Compound & Case & Method & Remark & Shift of the vacuum level by the adsorbate (relative to the adsorbate-free surface) [eV] \\
\hline
hydroxylated wurtzite ZnO(0001) (5.6 bridging OH/nm²) & reacted iPrOH (split into C3H7O (on Zn) and H (on O)), adsorption density 0.92 nm⁻² & r²SCAN on r²SCAN+rVV10 geometries & the slab has an unscreened polarization field; other products may be lower & 0.91 \\